one-shot HSE06 on r2SCAN+rVV10 orbitals and geometries run on a free-standing (001) film of 6 cation layers cut from polar orthorhombic (Pca21) Hf0.5Zr0.5O2, polar axis c, Hf and Zr in alternate planes, 1×2 cell, with 2 × (OH⁻ added on the positive face and H⁺ added on the negative face), doped with 1 Y for Hf and 1 interstitial H per 53 Å² cell, dopants in the outermost cation layer at the polarization's positive face (remark: not checked against measurements; includes a lasting rearrangement of the host; sensitive to the arrangement of H; the k-mesh can miss a band edge) finished: ionization potential of the positively poled surface = 7.02 eV, IP on the negative side of the polarization = 6.58 eV, electron affinity of the positive polar surface = 1.75 eV, E_vac − E_CBM at the negative polar face = 1.31 eV, theoretical bandgap (counting any surface states) = 5.27 eV
r2SCAN+rVV10 run on freestanding (101)-oriented nonpolar Pbcn Hf0.5Zr0.5O2 thin film with a thickness of 8 cation layers, indices defined for lattice constants 4.9, 5.7, 5.2 Å, hafnium and zirconium occupying alternate planes, nothing adsorbed (remark: the same calculation in HSE06 missed its lab check; it may have no barrier to the lower form; only metastable; the k-mesh can miss a band edge) finished: ionization energy from the bulk VBM at the surface with the lower vacuum level = 7.21 eV
one-shot HSE06 on r2SCAN+rVV10 orbitals and geometries run on 6-cation-layer free-standing (0001) slab of hexagonal wurtzite ZnO (P63mc), adsorption of NH2⁻ at the positive polar face and H⁺ at the opposite face, each at an areal density of 4 per 36 Å², 2×2 cell (remark: not checked against measurements; some molecules are loosely bound and turn easily; sensitive to the arrangement of H; the k-mesh can miss a band edge) finished: ionization potential of the positively poled surface = 4.24 eV, IP on the negative side of the polarization = 4.35 eV, electron affinity of the positive polar surface = 2.15 eV, E_vac − E_CBM at the negative polar face = 2.27 eV, theoretical bandgap (counting any surface states) = 2.08 eV
one-shot HSE06 on r2SCAN+rVV10 orbitals and geometries run on unsupported (100) nanosheet of 3 cation layers taken from the Pbcn polymorph of SnO2 (isostructural with α-PbO2), hkl relative to a 4.7 Å × 5.7 Å × 5.2 Å cell, unpassivated (remark: this method missed its lab check; the k-mesh can miss a band edge) finished: depth of the bulk valence band maximum below the average of the two surface vacuum levels = 9.80 eV
one-shot HSE06 on r2SCAN+rVV10 orbitals and geometries run on free-standing HfO2 slab (parent phase: tetragonal P42/nmc, orientation: (112), cation layers: 8), top and bottom surfaces each with 1 H2O added per 36 Å², Miller indices of the 3.6 × 3.6 × 5.2 Å cell (remark: not checked against measurements; it may have no barrier to the lower form; sensitive to the arrangement of H; only metastable; the k-mesh can miss a band edge) finished: VBM depth below the mean vacuum level of the two faces = 8.13 eV, E_vac − E_CBM averaged over both faces = 2.04 eV
r2SCAN+rVV10 run on unsupported 4-cation-layer (011) slab cleaved from ferroelectric o-ZrO2 (Pca21), 3 adsorbed H2O per face in a 38 Å² cell, negative face given 1 H⁺ taken from the positive face, polar direction c (remark: the same calculation in HSE06 missed its lab check; some molecules are loosely bound and turn easily; sensitive to the arrangement of H; the k-mesh can miss a band edge) finished: ionisation potential from the bulk valence band maximum at the positively polarised face = 6.17 eV
HSE06 on r2SCAN+rVV10 geometries run on c-CeO2(100) (fluorite, Fm-3m, free-standing slab, 6 cation layers), O-to-N exchange at 3:2, 1× per face per 29 Å² cell (remark: this method missed its lab check; the k-mesh can miss a band edge) finished: depth of the bulk valence band maximum below the average of the two surface vacuum levels = 6.21 eV
r2SCAN+rVV10 run on unsupported 6-cation-layer (010) slab cleaved from ferroelectric o-ZrO2 (Pca21), polar c axis, 2×1 lateral cell of 54 Å², no passivation, 1 substitutional Si on Zr in the first cation layer (remark: not checked against measurements; the k-mesh can miss a band edge) finished: ionisation potential of the dopant-side surface = 7.87 eV, ionisation potential of the surface furthest from the dopants = 7.99 eV, EA (surface nearest the dopants) = 3.81 eV, electron affinity χ on the far side of the film = 3.93 eV, theoretical bandgap (counting any surface states) = 4.06 eV
r2SCAN+rVV10 run on a free-standing (101) film of 6 cation layers cut from anatase (I41/amd) TiO2, 2×1 cell, bare, doped with 1 Sr for Ti and 1 O vacancy per 39 Å² cell, dopants in the outermost cation layer (remark: not checked against measurements; includes a lasting rearrangement of the host; the k-mesh can miss a band edge) finished: ionisation potential of the dopant-side surface = 5.63 eV, ionisation potential of the surface furthest from the dopants = 7.66 eV, EA (surface nearest the dopants) = 3.02 eV, electron affinity χ on the far side of the film = 5.05 eV, theoretical bandgap (counting any surface states) = 2.61 eV
one-shot HSE06 on r2SCAN+rVV10 orbitals and geometries run on free-standing ZrO2 slab (parent phase: tetragonal P42/nmc, orientation: (101), cation layers: 6), hkl for a 3.6 × 3.6 × 5.2 Å cell, adsorbate-free, 2 Zr → Ga substitution + 1 O vacancy per 45 Å² cell, Ga in cation layer 2 (surface = 1) (remark: not checked against measurements; the k-mesh can miss a band edge) finished: ionisation potential of the dopant-side surface = 7.69 eV, ionisation potential of the surface furthest from the dopants = 7.89 eV, EA (surface nearest the dopants) = 2.31 eV, electron affinity χ on the far side of the film = 2.52 eV, theoretical bandgap (counting any surface states) = 5.37 eV
r2SCAN+rVV10 run on M-phase (P21/c) Hf0.5Zr0.5O2 (111) film with 6 layers of metal ions and vacuum on both sides, Hf and Zr in alternate planes, bare, doped with 1 Si for Hf per 49 Å² cell, dopants in the second cation layer (remark: not checked against measurements; the k-mesh can miss a band edge) finished: ionisation potential of the dopant-side surface = 6.87 eV, ionisation potential of the surface furthest from the dopants = 6.89 eV, EA (surface nearest the dopants) = 2.78 eV, electron affinity χ on the far side of the film = 2.81 eV, theoretical bandgap (counting any surface states) = 4.08 eV
one-shot HSE06 on r2SCAN+rVV10 orbitals and geometries run on substrate-free alpha-Ga2O3 film (R-3c corundum) with (10-10) orientation and 9 layers of cations, hkl relative to a 5.0 Å × 5.0 Å × 13.4 Å cell, unpassivated (remark: this method missed its lab check; the k-mesh can miss a band edge) finished: depth of the bulk valence band maximum below the average of the two surface vacuum levels = 8.59 eV
r2SCAN+rVV10 run on unsupported 6-cation-layer (001) slab cleaved from ferroelectric o-Hf0.5Zr0.5O2 (Pca21), polarization along c, alternating Hf and Zr planes, 1×2 surface cell, 2 × (OH⁻ on +P, H⁺ on −P), 2 Nd on Hf sites and 1 O vacancy per 53 Å² cell, dopants in the surface cation layer on the −P side (remark: not checked against measurements; sensitive to the arrangement of H; the k-mesh can miss a band edge; 4f levels left out) finished: ionization potential of the positively poled surface = 6.69 eV, IP on the negative side of the polarization = 5.34 eV, electron affinity of the positive polar surface = 2.66 eV, E_vac − E_CBM at the negative polar face = 1.31 eV, theoretical bandgap (counting any surface states) = 4.03 eV
one-shot HSE06 on r2SCAN+rVV10 orbitals and geometries run on free-standing ZrO2 slab (parent phase: tetragonal P42/nmc, orientation: (101), cation layers: 6), orientation given for a 3.6 × 3.6 × 5.2 Å bulk cell, uncapped, scandium doping in the outermost cation plane, 2 Sc in place of Zr with 1 oxygen vacancy per 45 Å² cell (remark: not checked against measurements; the k-mesh can miss a band edge) finished: ionisation potential of the dopant-side surface = 7.35 eV, ionisation potential of the surface furthest from the dopants = 7.55 eV, EA (surface nearest the dopants) = 2.17 eV, electron affinity χ on the far side of the film = 2.38 eV, theoretical bandgap (counting any surface states) = 5.17 eV
one-shot HSE06 on r2SCAN+rVV10 orbitals and geometries run on unsupported (110) nanosheet of 4 cation layers taken from the Pbcn polymorph of TiO2 (isostructural with α-PbO2), top and bottom surfaces each with 2 H2O added per 35 Å², Miller indices of the 4.5 × 5.5 × 4.9 Å cell (remark: this method missed its lab check; sensitive to the arrangement of H; the k-mesh can miss a band edge) finished: depth of the bulk valence band maximum below the average of the two surface vacuum levels = 8.50 eV
one-shot HSE06 on r2SCAN+rVV10 orbitals and geometries run on unsupported 6-cation-layer (111) slab cleaved from ferroelectric o-Hf0.5Zr0.5O2 (Pca21), polar axis c, Hf and Zr in alternating planes, 1×2 cell, with 2 OH⁻ on the positive face and 2 H⁺ on the negative face, doped with 2 La for Hf and 1 O vacancy per 91 Å² cell, dopants in the outermost cation layer at the positive face (remark: not checked against measurements; includes a lasting rearrangement of the host; sensitive to the arrangement of H; the k-mesh can miss a band edge) finished: ionization potential of the positively poled surface = 7.23 eV, IP on the negative side of the polarization = 7.03 eV, electron affinity of the positive polar surface = 1.61 eV, E_vac − E_CBM at the negative polar face = 1.41 eV, theoretical bandgap (counting any surface states) = 5.62 eV
r2SCAN+rVV10 run on unsupported 6-cation-layer (111) slab cleaved from ferroelectric o-HfO2 (Pca21), polar axis c, with 1 × (OH⁻ added on the positive face and H⁺ added on the negative face), doped with 1 La for Hf and 1 interstitial H per 45 Å² cell, dopants in the outermost cation layer at the polarization's positive face (remark: not checked against measurements; includes a lasting rearrangement of the host; sensitive to the arrangement of H; the k-mesh can miss a band edge) finished: ionization potential of the positively poled surface = 6.12 eV, IP on the negative side of the polarization = 6.30 eV, electron affinity of the positive polar surface = 1.38 eV, E_vac − E_CBM at the negative polar face = 1.56 eV, theoretical bandgap (counting any surface states) = 4.74 eV
r2SCAN+rVV10 run on a free-standing (10-11) film of 6 cation layers cut from hexagonal (P-3m1) La2O3, indexed on a 3.9 × 3.9 × 6.1 Å cell, 2×1 cell, with 5 H2O taken up on each face per 55 Å² cell (remark: not checked against measurements; sensitive to the arrangement of H; the k-mesh can miss a band edge) finished: VBM depth below the mean vacuum level of the two faces = 5.72 eV, E_vac − E_CBM averaged over both faces = 1.44 eV, theoretical bandgap (counting any surface states) = 4.29 eV
r2SCAN+rVV10 run on M-phase (P21/c) Hf0.5Zr0.5O2 (-111) film with 6 layers of metal ions and vacuum on both sides, Hf and Zr in alternate planes, bare, doped with 1 Ce for Hf per 44 Å² cell, dopants in the outermost cation layer (remark: not checked against measurements; the k-mesh can miss a band edge) finished: ionisation potential of the dopant-side surface = 6.39 eV, ionisation potential of the surface furthest from the dopants = 6.84 eV, EA (surface nearest the dopants) = 4.21 eV, electron affinity χ on the far side of the film = 4.65 eV, theoretical bandgap (counting any surface states) = 2.18 eV
one-shot HSE06 on r2SCAN+rVV10 orbitals and geometries run on a free-standing (001) film of 6 cation layers cut from monoclinic (P21/c) Hf0.5Zr0.5O2, Hf and Zr in alternate planes, 2×1 cell, bare, doped with 1 Ge for Hf per 53 Å² cell, dopants in the middle layers (remark: not checked against measurements; the k-mesh can miss a band edge) finished: ionization potential, face with the higher vacuum level before doping = 8.77 eV, surface ionization energy, face with the lower undoped-film vacuum level = 8.11 eV, χ, face with the higher vacuum level pre-doping = 3.58 eV, χ at the face whose vacuum level was lower before doping = 2.92 eV, theoretical bandgap (counting any surface states) = 5.19 eV
r2SCAN+rVV10 run on a free-standing (001) film of 6 cation layers cut from polar orthorhombic (Pca21) Hf0.5Zr0.5O2, polar axis c, Hf and Zr in alternate planes, 1×2 cell, with 2 × (OH⁻ added on the positive face and H⁺ added on the negative face), doped with 1 Be for Hf and 1 O vacancy per 53 Å² cell, dopants in the middle layers (remark: not checked against measurements; the doped film is only metastable; sensitive to the arrangement of H; the k-mesh can miss a band edge) finished: ionization potential of the positively poled surface = 7.12 eV, IP on the negative side of the polarization = 5.40 eV, electron affinity of the positive polar surface = 3.41 eV, E_vac − E_CBM at the negative polar face = 1.68 eV, theoretical bandgap (counting any surface states) = 3.72 eV
one-shot HSE06 on r2SCAN+rVV10 orbitals and geometries run on 7-cation-layer free-standing (0001) slab of hexagonal wurtzite AlN (P63mc), 2×2 slab, 3 OH⁻ on the positive face and 3 H⁺ on the negative face, 1 Sc on the Al sublattice per 33 Å² cell, in the outermost cation layer next to the H⁺-covered face (remark: not checked against measurements; sensitive to the arrangement of H; the k-mesh can miss a band edge) finished: ionization potential of the positively poled surface = 6.02 eV, IP on the negative side of the polarization = 4.25 eV, electron affinity of the positive polar surface = 2.57 eV, E_vac − E_CBM at the negative polar face = 0.80 eV, theoretical bandgap (counting any surface states) = 3.45 eV
one-shot HSE06 on r2SCAN+rVV10 orbitals and geometries run on free-standing ZrO2 slab (parent phase: tetragonal P42/nmc, orientation: (101), cation layers: 6), hkl for a 3.6 × 3.6 × 5.2 Å cell, adsorbate-free, 1 Zr → Mg substitution + 1 O vacancy per 45 Å² cell, Mg in cation layer 2 (surface = 1) (remark: not checked against measurements; the k-mesh can miss a band edge) finished: ionisation potential of the dopant-side surface = 6.93 eV, ionisation potential of the surface furthest from the dopants = 7.89 eV, EA (surface nearest the dopants) = 1.44 eV, electron affinity χ on the far side of the film = 2.40 eV, theoretical bandgap (counting any surface states) = 5.49 eV
one-shot HSE06 on r2SCAN+rVV10 orbitals and geometries run on a free-standing (001) film of 6 cation layers cut from monoclinic (P21/c) Hf0.5Zr0.5O2, Hf and Zr in alternate planes, 2×1 cell, bare, doped with 2 Dy for Hf and 1 O vacancy per 53 Å² cell, dopants in the outermost cation layer at the face with the lower vacuum level before doping (remark: not checked against measurements; the k-mesh can miss a band edge; 4f levels left out) finished: ionization potential, face with the higher vacuum level before doping = 8.59 eV, surface ionization energy, face with the lower undoped-film vacuum level = 7.46 eV, χ, face with the higher vacuum level pre-doping = 3.48 eV, χ at the face whose vacuum level was lower before doping = 2.36 eV, theoretical bandgap (counting any surface states) = 5.11 eV